At the HSEsol level, NaBaNb2O6 [No. 123] shows an incompressibility of 208 GPa.
At the PET-OMAD-S (machine-learned potential) level, MgLu3Rh3Cu2 [No. 38] shows an incompressibility of 110 GPa.
At the PET-MAD-S 1.6 (machine-learned potential) level, NaLiRaSnSe4 [I-4] shows an incompressibility of 29 GPa.
According to DFT (PBEsol), MnFeAl2 [No. 225] has an incompressibility of 169 GPa.
According to PET-OMAD-S+D3(BJ) (machine-learned potential), InGa2Te3 [No. 12] has an incompressibility of 31 GPa.
At the EAM (force field) level, Ta4Pt [No. 2] shows an incompressibility of 189 GPa.
At the PET-OMat-S (machine-learned potential) level, L12 MnNi3 [No. 221] shows an incompressibility of 178 GPa.
At the DFT (PBEsol) level, ScZrRuGa [No. 99] shows an incompressibility of 130 GPa.
At the PET-OMat-S+D3(BJ) (machine-learned potential) level, BaSrHgBi2 [No. 36] shows an incompressibility of 29 GPa.
At the DFT (PBEsol) level, Cs3Rb2CuBi2 [No. 166] shows an incompressibility of 13 GPa.
At the SevenNet-l3i5 (machine-learned potential) level, MgSiPAs [No. 9] shows an incompressibility of 67 GPa.
According to HSE06 hybrid DFT, ordered La3MnIn0.5Ga0.5S7 [No. 143] (remark: not the ground state) has an incompressibility of 53 GPa.
According to r2SCAN meta-GGA, Cs2AlH5 [No. 123] has an incompressibility of 19 GPa.
According to PET-MAD-S 1.6 (machine-learned potential), Ti3Nb3C2As2 [No. 8] has an incompressibility of 167 GPa.
At the EAM (force field) level, Pt5Pd4 [No. 71] shows an incompressibility of 268 GPa.
According to DFT (PBEsol), Sc3Zr [No. 123] has an incompressibility of 63 GPa.
According to PET-OMAD-S (machine-learned potential), Ti3ZnN [P63/mmc] has an incompressibility of 136 GPa.
At the PET-OMat-S+D3(BJ) (machine-learned potential) level, Ba2LiAgHfS5 [No. 2] shows an incompressibility of 48 GPa.
According to DFT (PBEsol), Cr2RhN [No. 160] has an incompressibility of 308 GPa.
At the rev-vdW-DF2 level, Li2PdI6 [No. 162] shows an incompressibility of 14 GPa.
At the r2SCAN meta-GGA level, Sc6GeS5 [No. 12] shows an incompressibility of 99 GPa.
According to r2SCAN meta-GGA, Sc3Pt2Ag3 [No. 189] has an incompressibility of 105 GPa.
At the PET-MAD-S 1.6 (machine-learned potential) level, Y6AuSe5 [No. 12] shows an incompressibility of 61 GPa.
At the r2SCAN meta-GGA level, Ti3Fe5RuSi3 [No. 44] shows an incompressibility of 252 GPa.
At the DFT (PBEsol) level, InAlB4N6 [P3m1] shows an incompressibility of 258 GPa.
According to MEAM (force field), Mn4Co3Ni [No. 42] has an incompressibility of 170 GPa.
According to DFT (PBEsol), 2H-Si0.5Ge0.5 has an incompressibility of 82 GPa.
At the DFT (PBEsol) level, WAgCu [No. 107] shows an incompressibility of 196 GPa.
At the MACE-MPA-0 (machine-learned potential) level, YPdNiIn [No. 216] shows an incompressibility of 95 GPa.
At the DFT (PBEsol) level, Ru5Ni2 [No. 166] shows an incompressibility of 298 GPa.
According to PET-OMat-S (machine-learned potential), HgZn2SSe2 [Imm2] has an incompressibility of 54 GPa.
According to DFT (PBEsol), Nb5VIrAu [Pmm2] has an incompressibility of 221 GPa.